Calculated properties

With DFT-PBEsol, we obtain for Ga6As2SbP3 [No. 8] an energy of mixing from Ga3AsSb2 and Ga3AsP2 in the Cmc21 structure of 23.57 meV/atom.